DFT results

Within HSE06 hybrid DFT, silver mercury nickel fluoride (Ag2Hg4Ni3F30) in P-3 is found to have a theoretical band gap of 3.1 eV.